LC-ωPBE + transition-state theory with a kT/h prefactor run on a Si dangling bond (backed by two Si and one O) near the interface of Al2O3 on Si(001), 0.6 Å into the Si from interface 2, the lower (001) face of Si against Al2O3, total charge 0, reaction: Si• + NH3 → Si-NH2 + H (remark: one path at one site in one model; the bonds that change differ from those named; the released atom ends up bonded, not free; not checked against measurements) finished: log10 of the ZPE-corrected reverse rate constant in s⁻¹ at 125 °C = -1.7, log10 of the ZPE-corrected reverse rate constant in s⁻¹ at 400 °C = 4.5
r2SCAN + transition-state theory with a kT/h prefactor run on near-interfacial Ge DB with three back bonds to Si in a stack of SiO2 on strain-relaxed (001) Si0.75Ge0.25, 0.5 Å into the Si0.75Ge0.25 from interface 2, total charge 0, reaction: Ge• + H2O → Ge-OH + H (remark: one path at one site in one model; the released atom ends up bonded, not free; not checked against measurements) finished: log10 of the ZPE-corrected reverse rate constant in s⁻¹ at 125 °C = 5.3, log10 of the ZPE-corrected reverse rate constant in s⁻¹ at 400 °C = 8.7
HISS + transition-state theory with a kT/h prefactor run on a Ge dangling bond (backed by three Ge) near the interface of GeO2 on Ge(111), 1.0 Å into the Ge from interface 1, total charge 0, reaction: Ge• + H2 → Ge-H + H (remark: one path at one site in one model; the released atom ends up bonded, not free; may include a change elsewhere in the stack; not checked against measurements) finished: log10 of the ZPE-corrected reverse rate constant in s⁻¹ at 125 °C = -0.8, log10 of the ZPE-corrected reverse rate constant in s⁻¹ at 400 °C = 5.1
RPBE + transition-state theory with a kT/h prefactor run on O vacancy near the amorphous SiO2/β-Ga2O3(-201) interface, 6.1 Å into the β-Ga2O3 from interface 1, total charge 0, reaction: the O vacancy + H2 → 2 H on its cations (remark: one path at one site in one model; the H2 is bound to the site; not checked against measurements) finished: log10 of the ZPE-corrected reverse rate constant in s⁻¹ at 125 °C = -1.6, log10 of the ZPE-corrected reverse rate constant in s⁻¹ at 400 °C = 4.6
HISS + transition-state theory with a kT/h prefactor run on Si3≡C• hollow-site adatom near the SiO2/4H-SiC interface, polar faces, model 3, 0.5 Å into the amorphous SiO2 from interface 1, the Si face, (0001), of 4H-SiC against SiO2, total charge 0, reaction: C• + H2 → C-H + H (remark: one path at one site in one model; the products have a lower arrangement; the same calculation in HSE06 missed its lab check) finished: log10 of the ZPE-corrected reverse rate constant in s⁻¹ at 125 °C = 7.1, log10 of the ZPE-corrected reverse rate constant in s⁻¹ at 400 °C = 9.7
HSE06 + transition-state theory with a kT/h prefactor run on near-interface Si dangling bond with Si-Ge, Si-O and Si-Si back bonds in the stack of SiO2 on Si0.5Ge0.5(001) biaxially strained to match Si, 0.7 Å into the Si0.5Ge0.5 from interface 2, total charge 0, reaction: Si-H + HF → Si-F + H2 (remark: one path at one site in one model; the products have a lower arrangement; not checked against measurements) finished: log10 of the ZPE-corrected reverse rate constant in s⁻¹ at 125 °C = -7.9, log10 of the ZPE-corrected reverse rate constant in s⁻¹ at 400 °C = 0.9
r2SCAN + transition-state theory with a kT/h prefactor run on Si•(O₂Si) dangling bond near the Si(110)/SiO2 boundary, 1.4 Å into the amorphous SiO2 from interface 1, total charge 0, reaction: Si-F + H2O → Si-OH + HF (remark: one path at one site in one model; a route with other bond changes is lower; the products have a lower arrangement; not checked against measurements) finished: log10 of the ZPE-corrected reverse rate constant in s⁻¹ at 125 °C = 4.7, log10 of the ZPE-corrected reverse rate constant in s⁻¹ at 400 °C = 8.3
r2SCAN + transition-state theory with a kT/h prefactor run on two-Si-backed N dangling-bond trap near Si3N4 on polar-face GaN, 3.3 Å into the amorphous Si3N4 from interface 1, the Ga face, (0001), of GaN against Si3N4, total charge 0, reaction: N• + H2 → N-H + H (remark: one path at one site in one model; not checked against measurements) finished: log10 of the ZPE-corrected reverse rate constant in s⁻¹ at 125 °C = 5.3, log10 of the ZPE-corrected reverse rate constant in s⁻¹ at 400 °C = 8.6
RPBE + transition-state theory with a kT/h prefactor run on Ga DB backed by three As atoms near the GaAs(110)/HfO2 interface, 1.0 Å into the GaAs from interface 2, the lower (110) face of GaAs against HfO2, total charge 0, reaction: Ga• + NH3 → Ga-NH2 + H (remark: one path at one site in one model; the released atom ends up bonded, not free; not checked against measurements) finished: log10 of the ZPE-corrected reverse rate constant in s⁻¹ at 125 °C = 4.0, log10 of the ZPE-corrected reverse rate constant in s⁻¹ at 400 °C = 7.9
r2SCAN + transition-state theory with a kT/h prefactor run on an In dangling bond (backed by two As and one O) near the interface of HfO2 on In-terminated InAs(001), 0.3 Å into the InAs from interface 1, the upper cation-terminated (001) face of InAs against HfO2, total charge 0, reaction: In• + NH3 → In-NH2 + H (remark: one path at one site in one model; the released atom ends up bonded, not free; not checked against measurements) finished: log10 of the ZPE-corrected reverse rate constant in s⁻¹ at 125 °C = 2.5, log10 of the ZPE-corrected reverse rate constant in s⁻¹ at 400 °C = 7.0